When the gas-phase electron-impact dissociative ionization e + MoFCl₅ → MoFCl₄⁺ + Cl + 2e is calculated with ωB97M-V//ωB97X-D3(BJ) (remark: not checked against measurements), the thermochemical reaction threshold ΔE(0 K) is 10.53 eV. When the gas-phase reaction MoH2Cp2 + C6H5OH → MoH(OC6H5)Cp2 + H2 (second reactant: a molecular model of a phenolic hydroxyl; surface modeled: an oxidised carbon mask, or a resist) is calculated with ωB97M-V//ωB97X-D3(BJ) (remark: not checked against measurements), the ΔH_rxn at 298 K is 5.9 kJ mol⁻¹, the Gibbs free energy of the products relative to the reactants at 100 °C and 1 bar is 28.2 kJ mol⁻¹, the Gibbs free energy of the products relative to the reactants at 200 °C and 1 bar is 34.8 kJ mol⁻¹, the Gibbs free energy of the products relative to the reactants at 300 °C and 1 bar is 41.1 kJ mol⁻¹ and the Gibbs free energy of the products relative to the reactants at 400 °C and 1 bar is 47.4 kJ mol⁻¹. When a suspended (111)-oriented film, 0.74 nm in thickness, of NiAl (nickel monoaluminide) [Pm3̄m, No. 221] (9 atomic layers thick, Al-terminated top and bottom, top side covered with 7.1 ordered H adatoms per nm², current in the [101̄] direction at 300 K) is calculated with PBEsol on rescaled r2SCAN geometries (remark: not checked against measurements), the Sharvin conductance per width G_Sh/W at a Fermi-level offset of -0.2 eV is 7.60 G₀/nm, the Sharvin conductance per width G_Sh/W at a Fermi-level offset of -0.1 eV is 6.79 G₀/nm, the Sharvin conductance per width G_Sh/W at a Fermi-level offset of +0.1 eV is 7.25 G₀/nm and the Sharvin conductance per width G_Sh/W at a Fermi-level offset of +0.2 eV is 7.38 G₀/nm. We ran scalar-relativistic PBE0 on an isolated pair of neutral Ni and Pt atoms (lowest electronic state found, relative to the separate atoms) (remark: not checked against measurements) and found that its pair potential V(r) at r = 0.35 Å is 7702.5 eV, its pair potential V(r) at r = 0.4 Å is 5215.3 eV, its pair potential V(r) at r = 0.45 Å is 3659.3 eV, its pair potential V(r) at r = 0.5 Å is 2633.1 eV, its pair potential V(r) at r = 0.6 Å is 1397.2 eV and its pair potential V(r) at r = 0.7 Å is 757.4 eV. When an O atom (bonded to H and O) of intact adsorbed H2O2 on pristine Rh(111) (areal coverage of 1.01 per square nanometer) is calculated with r2SCAN ΔSCF on r2SCAN+rVV10 geometries (remark: not checked against measurements; at best metastable, as a reacted form is lower), the O 1s binding energy shift vs. O bound to H and O in gaseous H₂O₂, after adding the work function of the adsorbate-free surface is -4.01 eV, the initial-state part of the O 1s shift (relative to O bonded to H and O in gaseous H2O2, after adding the adsorbate-free surface's work function) is 0.80 eV and the final-state (screening) part of the O 1s shift (relative to O bonded to H and O in gaseous H2O2, after adding the adsorbate-free surface's work function) is -4.81 eV. When the cleavage of adsorbed AlH₂(hfac) into surface-bound AlH₂ and hexafluoroacetylacetonate fragments on Ru(0001) (hfac: hexafluoroacetylacetonate) is calculated with RPBE//rev-vdW-DF2 (remark: this method puts whole depositions too far uphill), the reaction energy relative to isolated adsorbed species, without coadsorbate interactions is 0.81 eV. When the transition state of the gas-phase ligand metathesis of B(CH₃)₃ with SiH₂Cl₂ yielding BCl(CH₃)₂ and SiH₂ClCH₃ (singlet PES) is calculated with ωB97X-D3(BJ), the imaginary-mode wavenumber (magnitude) is 125 cm^-1, the B–Si distance for the extra bond between the two reactants is 2.32 Å, the Mayer bond order for the additional inter-reactant B-Si bond is 0.23 and the Hirshfeld charge of the first reactant fragment is 0.00 e. We ran BEEF-vdW on rescaled rev-vdW-DF2 geometries on inward diffusion of N at the Ir(111) surface (the most weakly bound atom of an adsorbed layer of 10.3 N atoms/nm² (6 per cell), with the others left on the surface, from its most stable site up to 2.15 Å deep to that 2.15 to 4.3 Å deep) (remark: not checked against measurements) and found that its effective barrier for the overall process, ZPE not included is 2.00 eV.